Crystal & Symmetry & Case & Method & Remark & Result \\
\hline
Fe1 Sc4 Zn3 (110) surface & P4/mmm, #123 & film 4.5 angstroms in thickness & r²SCAN & - & DOS within ~0.2 eV of E$_F$ 0.935 states/eV per atom \\
Ge2 Sb1 Te4 (110) surface & C2/m, #12 & film 11.6 angstroms in thickness & HSE & - & DOS within ~0.2 eV of E$_F$ 0.230 states/eV per atom \\
Au1 Ca2 Pt1 (110) surface & P2$_1$/m, #11 & film 10.2 angstroms in thickness & optB88-vdW & - & computed electronic band gap 0.0 eV \\
In5P3Sb2 & Imm2 & - & r²SCAN & - & atomic volume 29 A^3/atom \\
Co2 Ni1 W1 (100) surface & I4/mmm, #139 & film 7.2 angstroms in thickness & r2SCAN+rVV10 & - & γ$_{surf}$ 3.8 J/m² \\
HfZr3N4 & P-6m2 & neutral N vacancy (next to 6 Zr), 32-atom cell, from the pure elements & rev-vdW-DF2 & doubtful: it includes the strain energy of another functional's geometry & energy of formation 3.8 eV \\
N1 O1 Ti4 (100) surface & I4$_1$md, #109 & film 10.4 angstroms in thickness & GGA-PBEsol & - & DOS within ~0.2 eV of E$_F$ 0.799 states/eV per atom \\
Al1 Na1 P2 Se6 & - & 2D slab & GGA-PBEsol & - & computed max. energy gap near E$_F$ 2.261 eV; computed E$_{gap}$ (HOMO-LUMO) 2.261 eV \\